Formula & Symmetry & Theory & Remark & Mean electron mass [m_e] \\
\hline
Al$_5$As$_5$In$_2$P$_2$ & R3m, #160 & DFT-PBEsol & - & 0.34 \\
Ag$_2$CdS$_2$Se$_2$Si & Fmm2, #42 & PBEsol+D3(BJ) & - & 0.13 \\
F$_2$O$_6$P$_2$S & P-3, #147 & r2SCAN+D3(BJ) & doubtful & 3.55 \\
Rb2AcLaSe4 & P2/m & DFT-PBEsol & doubtful & 0.58 \\
Bi2GaO4F & C2/m & DFT-PBEsol & - & 0.43 \\
B2NP & I-42d & DFT-r2SCAN & doubtful & 0.35 \\
Li2Al2SeTe3 & C2 & DFT-PBEsol & - & 0.36 \\
CsHKP & P3m1, #156 & DFT (LDA) & doubtful: it relaxed to a cell whose proportions differ from the given one's by over 8% & 0.32 \\
Li3CuAg2At6 & P31m & DFT-HSE06 & - & 0.17 \\
NiO$_3$Zr & R-3, #148 & DFT-PBEsol & - & 2.01 \\
Na2BeS2 & Ibam & optB88-vdW & - & 0.31 \\
LaLuO$_3$ & Pmn2$_1$, #31 & MVS & - & 0.70 \\
H$_6$MnNa$_3$ & R-3, #148 & DFT-HSE06 & - & 0.63 \\
Ag2HgSiS4 & I-42m & DFT-PBEsol & - & 0.13 \\
As$_4$Ga$_5$N & I-4m2, #119 & DFT-r2SCAN & - & 0.04 \\
AsIn$_4$P$_3$ & P3m1, #156 & MS0 & - & 0.06 \\
Cs$_2$HgSe$_4$Sn & I-4, #82 & DFT-r2SCAN & - & 0.35 \\
Cd$_2$HgS$_4$Zn & P-4m2, #115 & DFT-PBEsol & - & 0.09 \\
La3BiS3 & C2/m & HISS & - & 0.37 \\
H$_4$KN$_2$Na & Pm, #6 & DFT-r2SCAN & - & 0.45 \\
Cd$_3$S$_2$Te$_2$Zn & R3m, #160 & r2SCAN+rVV10 & - & 0.12 \\
Ba$_3$MgO$_4$ & Pmmm, #47 & DFT-PBEsol & doubtful & 0.61 \\
NbRb$_2$S$_6$Ta & Imm2, #44 & SCAN+rVV10 & - & 0.76 \\
AsBrClCuLi$_4$ & Imm2, #44 & optPBE-vdW & doubtful & 0.33 \\
GaO$_4$V & P2/c, #13 & TASK & - & 1.80 \\
BaCa$_3$CdTe$_5$ & Cm, #8 & BEEF-vdW & - & 0.79 \\
GaAlSb2 & I-42d & mBEEF & doubtful & 0.07 \\
MgZn3Se3Te & P3m1 & mBJ & - & 0.21 \\
BiCa$_3$H$_3$Sb$_2$Zn$_3$ & R3, #146 & DFT (LDA) & - & 0.22 \\
FrMnBr3 & P63/mmc & r2SCAN+rVV10 & not the ground state & 1.38 \\
Ag$_2$BrH$_6$IN$_2$ & Pm, #6 & TM & - & 0.34 \\
Ba$_2$LuO$_6$P & Fm-3m, #225 & SCAN & - & 0.40 \\